When the gas-phase dissociative ionization e⁻ + RuOBr3 → RuOBr2⁺ + Br + 2 e⁻ is calculated with r²SCAN-D4//ωB97X-D3(BJ) (remark: not checked against measurements), the thermochemical threshold energy at 0 K is 11.37 eV.